DFT results

compound; system; theory; remark; result
bare amorphous Al2O3; "surface Al atom (bonded to 3 O, and to Cl of the adsorbate; 0.1 Å below the adsorbate-free surface's top heavy atom) beside reacted HCl (split into Cl (on Al) and H (on O)), coverage 0.90 per nm²"; PBEsol ΔSCF on r2SCAN+rVV10 geometries; "its lab check passed, but had no case like this; one small patch, and a learned potential made the glass; other products may be lower"; Al 2p3/2 binding energy shift relative to the substrate peak -0.03 eV
bare RuAl(110); Al atom (bonded to 2 C and Cl, and to 2 Ru and Al of the surface) of intact adsorbed AlMe2Cl, coverage 1.00 per nm²; r2SCAN ΔSCF on r2SCAN+rVV10 geometries; "not checked against measurements; at best metastable, as a reacted form is lower"; "ΔBE(Al 2p3/2) vs. Al bonded to 2 C and Cl in AlMe2Cl(g) (adsorbate-free surface work function added) -2.77 eV; initial-state part of the Al 2p3/2 shift (relative to Al bonded to 2 C and Cl in gaseous AlMe2Cl, after adding the adsorbate-free surface's work function) 0.04 eV; final-state (screening) part of the Al 2p3/2 shift (relative to Al bonded to 2 C and Cl in gaseous AlMe2Cl, after adding the adsorbate-free surface's work function) -2.81 eV"
α-cristobalite SiO2(101) with 4.9 single silanols per nm²; Al atom (bonded to 3 H and N, and to O of the surface) of intact adsorbed AlH3(NEtMe2), coverage 0.61 per nm²; r2SCAN ΔSCF on r2SCAN+rVV10 geometries; not checked against measurements; "core-level Al 2p3/2 binding-energy shift (relative to Al bonded to 3 H and N in gaseous AlH3(NEtMe2)) 0.13 eV; initial-state part of the Al 2p3/2 shift (relative to Al bonded to 3 H and N in gaseous AlH3(NEtMe2)) 0.95 eV; final-state (screening) part of the Al 2p3/2 shift (relative to Al bonded to 3 H and N in gaseous AlH3(NEtMe2)) -0.82 eV"
bare NiAl(110); "surface Al atom (bonded to 6 Ni and 4 Al, and to W of the adsorbate; 0.1 Å above the adsorbate-free surface's top heavy atom) beside reacted W(CO)6 (split into C5O5W (on Al and Ni) and CO (on Ni)), coverage 1.08 per nm²"; r2SCAN ΔSCF on r2SCAN+rVV10 geometries; "its lab check passed, but had no case like this; other products may be lower"; "Al 2p3/2 binding energy shift relative to the substrate peak -0.05 eV; Al 2p3/2 CLS in the initial-state approximation, relative to the substrate peak 0.10 eV; final-state relaxation term in BE(Al 2p3/2) − BE(substrate Al 2p3/2) -0.15 eV"
AlN(10-10), with one NH2 on each top Al and one H on each top N; "Al atom (in CH5AlN; bonded to N and C, and to 2 N of the surface) of the adsorbed product of the step N-AlMe2* + NH3 → N-AlMe(NH2)* + CH4 (earlier: AlMe3 monomer binds at N-H and loses Me as CH4), coverage 1.08 per nm²"; PBEsol ΔSCF on r2SCAN+rVV10 geometries; "its lab check passed, but had no case like this; the product may have lower forms"; Al 2p3/2 binding energy shift relative to the substrate peak -0.05 eV